First-principles data

When Ca2Au2AsSb [P3m1] is calculated with hybrid DFT (HSE06) (remark: doubtful: it includes the strain energy of another functional's geometry), the E_f is -0.9 eV/atom.